Simulation summary

monoclinic hafnium dioxide, Se dopant on an O site, defect charge +2, O site with CN = 3, host d(O–Hf) = 2.04–2.14 Å
functional: r2SCAN meta-GGA
remark: such values missed their lab check
initial-state O 1s core-level binding energy shift relative to the pristine crystal for an atom 4.3 Å from the defect center: 0.64 eV